DFT results

Task: estimate the Boltzmann transport at a constant relaxation time (r²SCAN's bands fitted to HSE06's, with spin-orbit coupling) result for ScWB4 (P2/m) (temperature: 600, bands: hse06).
Answer: S (undoped, T = 600 K) -40 μV K⁻¹

Q: What does Boltzmann transport at a constant relaxation time (r²SCAN's bands fitted to HSE06's, with spin-orbit coupling) give for NaInBiSb3 (Pnma) (temperature: 600, bands: hse06)?
A: The S (undoped, T = 600 K) is -162 μV K⁻¹.

Q: What does Boltzmann transport at a constant relaxation time (r²SCAN's bands fitted to HSE06's, with spin-orbit coupling) give for TiS2 (Cmce) (temperature: 600, bands: hse06)?
A: The S (undoped, T = 600 K) is 169 μV K⁻¹.

Task: estimate the Boltzmann transport at a constant relaxation time (r²SCAN's bands fitted to HSE06's, with spin-orbit coupling) result for Ba3MgTe2S3 (P63/m) (temperature: 600, bands: hse06).
Answer: S (undoped, T = 600 K) -502 μV K⁻¹

Q: What does a constant relaxation time in r²SCAN with spin-orbit coupling give for HfTeS (P2/m) (temperature: 600)?
A: The S (undoped, T = 600 K) is -2 μV K⁻¹.

Q: What does Boltzmann transport at a constant relaxation time (r²SCAN's bands fitted to HSE06's, with spin-orbit coupling) give for Ca2RuPdH6 (Fm-3m) (temperature: 600, bands: hse06)?
A: The S (undoped, T = 600 K) is 183 μV K⁻¹.

Task: estimate the Boltzmann transport at a constant relaxation time (r²SCAN's bands fitted to HSE06's, with spin-orbit coupling) result for BiRhTe (P213) (temperature: 600, bands: hse06).
Answer: S (undoped, T = 600 K) 174 μV K⁻¹

Task: estimate the Boltzmann transport at a constant relaxation time (r²SCAN's bands fitted to HSE06's, with spin-orbit coupling) result for CaPbSnTe3 (I4mm) (temperature: 600, bands: hse06).
Answer: S (undoped, T = 600 K) -29 μV K⁻¹

Task: estimate the Boltzmann transport at a constant relaxation time (r²SCAN's bands fitted to HSE06's, with spin-orbit coupling) result for La4Si3 (I-43d) (temperature: 600, bands: hse06).
Answer: S (undoped, T = 600 K) 11 μV K⁻¹

Task: estimate the a constant relaxation time in r²SCAN with spin-orbit coupling result for CoGeTe (Pbca) (temperature: 600).
Answer: S (undoped, T = 600 K) -3 μV K⁻¹

Task: estimate the Boltzmann transport at a constant relaxation time (r²SCAN's bands fitted to HSE06's, with spin-orbit coupling) result for K2Pd (I4/mmm).
Answer: S (undoped, T = 600 K) 7 μV K⁻¹, electron conductivity effective mass m*_c (n = 10²⁰ cm⁻³, T = 600 K) 0.41 m_e, S (n-type, 10²⁰ cm⁻³, 600 K, constant τ) 6 μV K⁻¹, hole conductivity effective mass m*_c (p = 10²⁰ cm⁻³, T = 600 K) 0.68 m_e, thermopower at 600 K for hole doping of 10²⁰ cm⁻³ within the constant scattering time approximation 8 μV K⁻¹ and complexity factor (n-type, 10²⁰ carriers/cm³, 600 K) 1.1

Task: estimate the Boltzmann transport at a constant relaxation time (r²SCAN's bands fitted to HSE06's, with spin-orbit coupling) result for Pb5Bi4Sn2Te11Se2 (P-1) (temperature: 600, bands: hse06).
Answer: S (undoped, T = 600 K) -174 μV K⁻¹